DFT results

According to transition-state theory on r²SCAN+rVV10, the reaction [C5HF6O2]* + RuO4 → [C5HF6O2]O2RuO2* at a full inhibitor layer of hexafluoroacetylacetone (enol) (bound by Hhfac + NH2* → C5HO2F6* + NH3; 1.7 per nm²), less one molecule per cell, on amorphous Si3N4 surface with 4.3 NH2 nm⁻² and 4.3 NH nm⁻² (1.16 nm² supercell, gas pressure 10 Pa) (remark: not checked against measurements; its edge-sharing tetrahedra may be unusually reactive; one patch of a glass that a learned potential made; the slab has a lower form; with estimated vibrations) has an Arrhenius activation energy at 250 °C, relative to the adsorbed state of 0.68 eV, a log10 of the prefactor of the reaction from the adsorbed state in s⁻¹ at 250 °C of 11.9, a base-10 logarithm of the unimolecular rate constant from the adsorbed state in s⁻¹ at 250 °C of 5.3, a log10(k_rev/s⁻¹) at 250 °C of -0.9 and a log10 of the forward turnover frequency in s⁻¹ at 250 °C, neglecting the reverse reaction of 0.7.
According to transition-state theory on rev-vdW-DF2//r²SCAN+rVV10, the reaction Mo(CO)6 → Mo(CO)5* + CO at a full inhibitor layer of (dimethylamino)trimethylsilane (bound by SiMe3(NMe2) + H* → SiC3H9* + C2H7N; 2.7 per nm²) on amorphous Al2O3 with 7.2 OH/nm² (1.11 nm² supercell, gas pressure 10 Pa) (remark: not checked against measurements; from a constrained structure, not a true saddle; one patch of a glass that a learned potential made; the slab has a lower form; with estimated vibrations) has an Arrhenius activation energy at 250 °C, relative to the adsorbed state of 2.37 eV, a base-10 logarithm of the unimolecular rate constant from the adsorbed state in s⁻¹ at 250 °C of -10.6, a log10(k_rev/s⁻¹) at 250 °C of 12.3 and a lg of the reactive collision probability at the surface at 250 °C of -22.9.